| Formula | System | observed | Method | Calculated Eg^dir [eV] |
|---|---|---|---|---|
| NaCl-type barium monoselenide | under 1.5 GPa | BaSe (NaCl structure, Fm-3m) at ambient pressure: smallest direct gap = 3.66 eV (2 K, at X) | GW (G0W0@LDA) | 3.203 |